Task: estimate the HSE06 result for an O vacancy with added H near the interface of amorphous SiO2 on amorphous InGaZnO4 (model 2) (5.7 Å into the amorphous SiO2 from interface 1) (remark: one site in one model; the passivant doesn't stay bonded at the defect; its depth differs with its charge; not checked against measurements).
Answer: energy released on binding a free H atom, with the Fermi level at the valence-band maximum of amorphous InGaZnO₄ 5.11 eV and H binding energy with EF at midgap of a-InGaZnO₄ (free-atom reference, positive = bound) 3.80 eV

Task: estimate the HISS result for Hf replacing Ga, plus added H, near the interface of an amorphous Al₂O₃ layer on amorphous InGaZnO₄ (3.8 angstroms inside the InGaZnO₄ (amorphous) from interface 1) (remark: one site in one model; includes a wider rearrangement of the stack; not checked against measurements).
Answer: energy released on binding a free H atom, with the Fermi level at the valence-band maximum of amorphous InGaZnO₄ 6.41 eV, H binding energy with EF at midgap of a-InGaZnO₄ (free-atom reference, positive = bound) 4.64 eV and binding energy of H relative to a free H atom (positive if bound), Fermi level at the CBM of amorphous InGaZnO₄ 2.86 eV

Task: estimate the HSE06 result for an amorphous Al₂O₃/bixbyite In₂O₃(001) heterostructure containing a near-interface Hf_In center with extra H (in bixbyite In₂O₃, 3.7 Å from interface 1) (remark: one site in one model; not checked against measurements).
Answer: energy gained by binding a free H atom with the Fermi level at the top of the valence band of bixbyite In₂O₃ 4.56 eV, binding energy relative to an isolated H atom with the Fermi level at midgap of bixbyite In₂O₃ (positive = bound) 3.26 eV and energy gain on capture of a neutral H atom from vacuum (Fermi level at the CBM of In₂O₃ in the bixbyite structure, positive if exothermic) 1.96 eV

Task: estimate the r2SCAN result for V_O + H near the interface of a-Al₂O₃ on a-In₃GaZn₂O₈ (0.4 angstroms inside the In₃GaZn₂O₈ (amorphous) from interface 1) (remark: one site in one model; a lower structure may be missing; the passivant doesn't stay bonded at the defect; its depth differs with its charge; not checked against measurements).
Answer: energy released on binding a free H atom, with the Fermi level at the valence-band maximum of amorphous In₃GaZn₂O₈ 4.06 eV, H binding energy with EF at midgap of a-In₃GaZn₂O₈ (free-atom reference, positive = bound) 3.47 eV and binding energy of H relative to a free H atom (positive if bound), Fermi level at the CBM of amorphous In₃GaZn₂O₈ 2.88 eV

Task: estimate the r2SCAN result for N replacing O, plus added H, near the interface of an amorphous HfO₂ layer on amorphous InGa₃Zn₂O₈ (6.4 angstroms inside the InGa₃Zn₂O₈ (amorphous) from interface 1) (remark: one site in one model; the passivant doesn't stay bonded at the defect; its depth differs with its charge; not checked against measurements).
Answer: dissociation energy for release of a free H atom, defect charge q = +1 in both initial and final states 4.25 eV